First-principles data

AuAg9In2 [P4/mmm], cadmium incorporated on the indium sublattice (CdIn), 1 in every 4 substituted by r²SCAN (remark: doubtful) → substitution energy -0.07 eV
Zr2Sn2S3Se5 [P1], phosphorus incorporated on the selenium sublattice (PSe) (site 4 of 5), 1 in every 10 substituted by PET-MAD-S 1.6+D3(BJ) (machine-learned potential) → substitution energy 2.03 eV